Simulation summary

crystal; space group; functional; result
RbK₂In₃I₆; C2/m; r2SCAN+rVV10; "average Bader volume per Rb atom 29.8 Å³; average Bader volume per K atom 23.0 Å³; average Bader volume per In atom 33.4 Å³; average Bader volume per I atom 57.1 Å³"
PdIBr; P21/c; r2SCAN+rVV10; "average Bader volume per Pd atom 18.5 Å³; average Bader volume per I atom 36.4 Å³; average Bader volume per Br atom 31.5 Å³"
Gd₃NbO₄S₃; Pna2₁; DFT (r2SCAN); "average Bader volume per Gd atom 14.9 Å³; average Bader volume per Nb atom 10.3 Å³; average Bader volume per O atom 12.5 Å³; average Bader volume per S atom 24.9 Å³"
Ba₅AlIr₂O₁₁; Pnma; DFT (r2SCAN); "average Bader volume per Ba atom 23.4 Å³; average Bader volume per Al atom 3.4 Å³; average Bader volume per Ir atom 11.3 Å³; average Bader volume per O atom 14.3 Å³"
VC10O6N3H8; C2; r2SCAN+rVV10; "average Bader volume per V atom 7.4 Å³; average Bader volume per C atom 8.5 Å³; average Bader volume per O atom 17.0 Å³; average Bader volume per N atom 12.5 Å³; average Bader volume per H atom 4.7 Å³"
CaPdAl; P6̄2m; DFT (r2SCAN); "average Bader volume per Ca atom 13.6 Å³; average Bader volume per Pd atom 31.6 Å³; average Bader volume per Al atom 15.2 Å³"
LaSc4Al5; P4/mmm; DFT (r2SCAN); "average Bader volume per La atom 24.4 Å³; average Bader volume per Sc atom 12.8 Å³; average Bader volume per Al atom 26.4 Å³"
Zn₂Pt₂O₇; Fd3̄m; DFT (r2SCAN); "average Bader volume per Zn atom 9.6 Å³; average Bader volume per Pt atom 11.8 Å³; average Bader volume per O atom 10.8 Å³"